Simulation summary

AlBN2 [P3m1], (11-20) surface, 7.1 Å film by r2SCAN+rVV10 => valence band maximum below the vacuum level 5.18 eV
In2NCl [No. 31] by DFT-LDA => theoretical direct band gap 1.132 eV
SnPbSeS [No. 5] by PET-OMAD-S (machine-learned potential) (remark: doubtful: the cell and its end members may not have kept one structure) => formation energy referenced to the Pmm2 phases of PbSnS2 and PbSnSe2 4.044 meV atom⁻¹
rock-salt YSb [Fm-3m], (001) surface, 12.2 Å film by DFT (PBE) => WF 4.12 eV
K2PdCl6 (potassium hexachloropalladate) [No. 225], (111)-oriented surface, slab thickness = 11.5 Å by HSE06@PBE => theoretical direct band gap 2.551 eV
Zn5Mg2O7 [No. 160], Cu on the Zn site (site 5 of 5), 1/15 substitution by DFT (PBE) => theoretical widest DOS gap near the Fermi level EF 0.354 eV, theoretical HOMO-LUMO energy gap ΔEHL 0.000 eV
Ta2W3N5 [P-6m2], C substituting for N (next to 6 Ta), 20% C by DFT (PBEsol) => density of states within about 0.4 eV of the Fermi energy 0.395 states/eV per atom
(001) rock-salt scandium monobismuthide surface [No. 225], slab thickness = 5.9 Å by DFT-LDA (remark: doubtful: it includes the strain energy of another functional's geometry) => E_surf 0.66 J/m2
MoW2Si6 [No. 21], Ta on the Mo site, 1/4 substitution by r2SCAN meta-GGA => energy of substitution 0.06 eV
(111) face-centered cubic gold surface, slab thickness = 16.5 Å by PBEsol+D3 => density of states within about 0.2 eV of the Fermi energy 0.256 states/eV per atom
WMoSe4, Sb substituting for Se (next to 2 Mo and 1 W) in a sheet, 1 in 24 by DFT (PBE) (remark: doubtful: it includes the strain energy of another functional's geometry) => energy of substitution 2.03 eV
TiMoN2 [P3m1], V substituting for Mo (site 2 of 2), 1 in 8 by DFT (PBEsol) => density of states within about 0.4 eV of the Fermi energy 0.500 states/eV per atom